Task: estimate the PBEsol on HSE06 geometries result for a carbon atom occupying an oxygen lattice site adjacent to a fluorine atom occupying an oxygen lattice site in baddeleyite-type hafnia (charge +2, spin 1/2, on the O site with 3 Hf at a mean 2.08 Å and the O site with 3 Hf at a mean 2.08 Å, about C1 symmetry, nucleus: F with 3 Hf at 2.15 to 2.25 Å, part of the defect, 2.74 Å from the atom with the most spin).
Answer: net spin within the atom's Voronoi cell 0.015 electrons